Crystal  Symmetry  Method  Remark  Result
CsIF6  R-3  DFT-HSE06  -  theoretical minimum direct energy gap 5.29 eV; theoretical band gap including spin-orbit coupling 4.84 eV; theoretical SOC-corrected minimum direct gap 4.84 eV
TmDyNa2Se4  P2/m, monoclinic  r²SCAN+rVV10  -  electron effective mass along b 0.45 m₀; conduction-band effective mass at 3° from the a axis 0.46 m₀; m_e* (3° from c*) 0.69 m₀
LiAuCm4O8  Cmmm, orthorhombic  DFT-r2SCAN  -  electron occupation of the 5d subshell per gold atom 8.7; Au 5d-band center vs. VBM (occupied states) -5.47 eV; Cm 6d PDOS per atom integrated over occupied states 1.2; centroid of the occupied Cm 6d PDOS (VBM set to zero) -3.58 eV; Cm 5f PDOS per atom integrated over occupied states 7.1; centroid of the occupied Cm 5f PDOS (VBM set to zero) -1.30 eV
Sr3ScAl2O8  C2/c  DFT-r2SCAN  -  cell volume per atom 13.8 A^3/atom
MgCoB  P4/nmm  DFT-r2SCAN  -  plasma frequency 3.99 eV; rms band velocity at the Fermi level 5.79 ×10⁵ m/s; ρλ 19.4 ×10⁻¹⁶ Ω m²; minimum unscreened plasma frequency 3.00 eV; largest intraband plasma frequency 4.41 eV; ρλ along the most favorable axis 17.0 ×10⁻¹⁶ Ω m²
AlZn2Mg8  Immm, orthorhombic  DFT-r2SCAN  -  orbital-resolved DOS at E_F for Zn 3d (eV⁻¹ per Zn atom) 0.005; orbital-resolved DOS at E_F for Al 3p (eV⁻¹ per Al atom) 0.45
NpBa2K2O6  C2/m, monoclinic  DFT-r2SCAN  -  absolute local spin moment on Np including SOC 0.95 μ_B; total spin moment M_spin with spin–orbit coupling (SOC) 0.95 μB per formula unit
ZnAu2La8  C2/m, monoclinic  DFT-r2SCAN  metallic, and in good metals electrons carry most of the heat  B/G ratio 2.06; longitudinal speed of sound 2.70 km s⁻¹; shear wave velocity 1.47 km s⁻¹; mean sound speed 1.64 km s⁻¹; characteristic Debye temperature Θ 155 K; minimum lattice contribution to the thermal conductivity 0.32 W m⁻¹ K⁻¹
NiIr4CuGa2  P4/mmm  DFT-r2SCAN  -  unscreened intraband plasma energy 5.44 eV; minimum unscreened plasma energy over polarizations 5.29 eV; ħω of the lowest plasmon 20.56 eV; solar absorptance of an opaque sample 41 %; light transmittance τ_v of a 10 nm layer 21 %; hyperbolic window width 0.00 eV
C8H6ClI  P1, triclinic  r²SCAN+rVV10  -  convex hull distance ΔE_hull 210 meV atom⁻¹; atomization energy per atom 4.87 eV/atom; crystallographic density D_x 2.19 g/cc; heat of formation with spin-orbit effects included 0.031 eV/atom
CeNCl  P4/nmm, tetragonal  DFT-r2SCAN  -  r2SCAN-calculated gap in the absence of spin-orbit effects 1.54 eV
perovskite InCoO3  Pnma, orthorhombic  r²SCAN+U shifted to the HSE06 gap  -  E_onset (direct absorption, α = 1/μm) 3.46 eV; theoretical onset–gap separation (E_onset − E_gap) 0.42 eV; E_onset (direct absorption, α = 10/μm) 3.70 eV; coefficient of direct absorption for 589 nm light 0.00 per μm; theoretical maximum power conversion efficiency of a 0.5 μm thick solar cell from direct absorption 1.7 %